Simulation summary

Formula & Space group & System & Theory & Remark & Principal component of the ¹⁹⁷Au HFC tensor with the smallest absolute value [MHz] & Intermediate-magnitude principal value of the ¹⁹⁷Au hyperfine tensor [MHz] & Largest-magnitude principal value of the ¹⁹⁷Au hyperfine tensor [MHz] & ¹⁹⁷Au isotropic hyperfine constant, core-polarization contribution [MHz] \\
\hline
aluminium nitride (AlN) & - & gold dopant on an aluminum site, charge -1, spin 1/2, about C3v symmetry, nucleus: Au with 4 N at 2.15 to 2.20 Å, part of the defect and with the most spin & HSE & transition-metal guests' couplings missed their lab check; the orbital term is left out, and may be large & -57.6 & -135 & -135 & -59.1 \\
tetragonal SrTiO3 & I4/mcm & Au on Ti's site, charge -2, spin 1/2, about C1 symmetry, nucleus: Au with 6 O at 2.09 to 2.33 Å, part of the defect and with the most spin & HSE & transition-metal guests' couplings missed their lab check; this charge is never the stable one; some of the distortion may be the host's own; the orbital term is left out, and may be large & -150 & -151 & -229 & -102 \\
elemental silicon (Si) & - & iron interstitial defect neighboring a substitutional gold impurity, charge -1, spin 2, about Cs symmetry, nucleus: Au with 4 Si at 2.32 to 2.44 Å and 1 Fe at 2.53 Å, part of the defect, 2.53 Å from the atom with the most spin & HSE & transition-metal guests' couplings missed their lab check; the ground state is unsure & -2.56 & 3.03 & -6.24 & -0.59 \\
3C-SiC & F-43m & Au on Si's site, 3C polytype, charge -1, spin 1, about C3v symmetry, nucleus: Au with 4 C at 2.11 to 2.14 Å, part of the defect and with the most spin & HSE & transition-metal guests' couplings missed their lab check; the ground state is unsure; the orbital term is left out, and may be large & -56.3 & -56.3 & -89.0 & -19.6 \\